Simulation summary

At the r2SCAN+rVV10 level, GaHCl₂ (C2/c) shows a shear modulus G of 4.6 GPa, a Young's modulus E of 11.8 GPa, a Poisson's ratio (μ) of 0.29, a theoretical density of 2.71 g/cm³, a hydrostatic bulk modulus of 9.1 GPa and an A^U of 1.9.
According to hybrid DFT (HSE06), Cs6US6 (R-3) has a theoretical VBM–CBM gap of 2.4 eV.